{"compound": "Lu1 Os2 Si2", "space_group": "I4/mmm", "system": "wavelength: 633, thickness: 10", "method": "GGA-PBEsol", "yellowness b*": 0.00, "chroma C*": 4, "share of sunlight that a flat surface absorbs [%]": 46, "transmittance of daylight through a film 10 nm thick [%]": 40, "width of the hyperbolic range of photon energy [eV]": 0.00, "contrast of the reflectance between polarisations at 633 nm [points]": 17}
{"compound": "Au1 I4 Li1", "space_group": "P2₁/c", "method": "r2SCAN+rVV10", "electron effective mass [electron masses]": 0.75}
{"compound": "Al1 Li1 S4 Si1", "space_group": "I4̄", "method": "GGA-PBEsol", "density [g/cm³]": 2.22}
{"compound": "Cd3 Mn1 Se4", "space_group": "P3m1", "method": "r2SCAN+rVV10", "formation energy [eV per atom]": -0.76}
{"compound": "H6 Rh1 Th1", "space_group": "R3̄m", "method": "r²SCAN", "density [g/cm³]": 7.87, "energy above competing phases [meV/atom]": 36, "cohesive energy [eV/atom]": 3.56, "states at Fermi level [per eV per atom]": 0.23}
{"compound": "lithium niobate-type zinc metagermanate", "method": "r²SCAN", "density-of-states mass of the electrons [mₑ]": 0.26, "electron mass in the lightest direction [mₑ]": 0.26, "electron mass in the heaviest direction [mₑ]": 0.27, "electrons' distance to the next band at their edge [eV]": 3.79, "density-of-states mass of the holes [mₑ]": 6.18, "hole mass in the lightest direction [mₑ]": 2.54}
{"compound": "Ba1 P2 Pa1", "space_group": "Fd3̄m", "method": "r²SCAN", "remark": "the magnetic order is undecided", "magnetic moment [μB per atom]": 0.17}
{"compound": "Li3MoO4", "space_group": "Pc", "method": "r2SCAN+U", "largest atomic moment [μB]": 0.47, "magnetisation [T]": 0.16, "lead of parallel spins over the best other order [meV per magnetic atom]": 1}